Within RPA@r²SCAN, CaBiAsO<sub>6</sub> [P312, trigonal] is found to have a ΔE<sub>f</sub> of -1.7 eV atom⁻¹.

Within rMGGAC, CdBiO<sub>2</sub>I [I4mm, tetragonal] is found to have a median of the optical transition energies of 6.255 eV.